LiCoAlF6 in P42nm was studied in r2SCAN+U shifted to the HSE06 gap, where its long-wavelength index of refraction equals 1.44, its high-frequency relative permittivity equals 2.08, its refractive index at a wavelength of 589 nm equals 1.45, its long-wavelength Δn equals 0.018, its double refraction for 589 nm light equals 0.018 and its constringence equals 100.

Within r2SCAN shifted to the HSE06 gap, monoclinic In5GaS6 in P2_1/m, no. 11 is found to have a long-wavelength index of refraction of 2.75, a high-frequency relative permittivity of 7.55, a refractive index at a wavelength of 589 nm of 3.11, a long-wavelength Δn of 0.123, a double refraction for 589 nm light of 0.317 and a threshold energy for direct absorption of 1 per micrometer of 1.72 eV.

tetragonal Rb2MnH5 in P4/mmm, no. 123 was studied in r2SCAN shifted to the HSE06 gap, where its long-wavelength index of refraction equals 1.78, its high-frequency relative permittivity equals 3.17, its refractive index at a wavelength of 589 nm equals 1.89, its long-wavelength Δn equals 0.205, its double refraction for 589 nm light equals 0.312 and its threshold energy for direct absorption of 1 per micrometer equals 2.50 eV.

Within r2SCAN+U shifted to the HSE06 gap, monoclinic NaUSiO5 in C2/c, no. 15 is found to have a long-wavelength index of refraction of 1.81, a high-frequency relative permittivity of 3.27, a refractive index at a wavelength of 589 nm of 1.84, a long-wavelength Δn of 0.085, a double refraction for 589 nm light of 0.093 and a constringence of 35.

Within r2SCAN+rVV10 shifted to the HSE06 gap, monoclinic ordered Na1.5Li0.5ThSe3 in C2/m, no. 12 is found to have a long-wavelength index of refraction of 2.36, a high-frequency relative permittivity of 5.55, a refractive index at a wavelength of 589 nm of 2.51, a long-wavelength Δn of 0.115, a double refraction for 589 nm light of 0.149 and a constringence of 11.

monoclinic CdMn2SnCl8 in P2/m, no. 10 was studied in r2SCAN+U+rVV10 shifted to the HSE06 gap, where its long-wavelength index of refraction equals 1.97, its high-frequency relative permittivity equals 3.86, its refractive index at a wavelength of 589 nm equals 2.03, its long-wavelength Δn equals 0.018, its double refraction for 589 nm light equals 0.016 and its constringence equals 21.

Within r2SCAN shifted to the HSE06 gap, orthorhombic Ac2FeN3 in Immm, no. 71 is found to have a long-wavelength index of refraction of 3.35, a high-frequency relative permittivity of 11.2, a refractive index at a wavelength of 589 nm of 3.73, a long-wavelength Δn of 0.387, a double refraction for 589 nm light of 1.445 and a threshold energy for direct absorption of 1 per micrometer of 1.05 eV.

tetragonal rubidium calcium tantalate (RbCa2Ta3O10) in P4/mmm, no. 123 was studied in r2SCAN shifted to the HSE06 gap, where its long-wavelength index of refraction equals 1.94, its high-frequency relative permittivity equals 3.75, its refractive index at a wavelength of 589 nm equals 1.97, its long-wavelength Δn equals 0.055, its double refraction for 589 nm light equals 0.054 and its constringence equals 35.

Within r2SCAN shifted to the HSE06 gap, monoclinic LiBa2TcN4 in P2_1/m, no. 11 is found to have a long-wavelength index of refraction of 2.43, a high-frequency relative permittivity of 5.91, a refractive index at a wavelength of 589 nm of 2.61, a long-wavelength Δn of 0.056, a double refraction for 589 nm light of 0.080 and a threshold energy for direct absorption of 1 per micrometer of 2.75 eV.

orthorhombic C10H14O in Cmc2_1, no. 36 was studied in r2SCAN+rVV10 shifted to the HSE06 gap, where its long-wavelength index of refraction equals 1.66, its high-frequency relative permittivity equals 2.74, its refractive index at a wavelength of 589 nm equals 1.67, its long-wavelength Δn equals 0.027, its double refraction for 589 nm light equals 0.029 and its constringence equals 65.

monoclinic CuCrZrS4 in P2/m, no. 10 was studied in r2SCAN shifted to the HSE06 gap, where its long-wavelength index of refraction equals 3.45, its high-frequency relative permittivity equals 11.9, its refractive index at a wavelength of 589 nm equals 3.82, its long-wavelength Δn equals 0.330, its double refraction for 589 nm light equals 0.710 and its threshold energy for direct absorption of 1 per micrometer equals 0.93 eV.

Within r2SCAN+rVV10 shifted to the HSE06 gap, monoclinic Ba3Sc2Sb4 in C2/m, no. 12 is found to have a long-wavelength index of refraction of 3.32, a high-frequency relative permittivity of 11.0, a refractive index at a wavelength of 589 nm of 3.39, a long-wavelength Δn of 0.502, a double refraction for 589 nm light of 0.948 and a threshold energy for direct absorption of 1 per micrometer of 0.66 eV.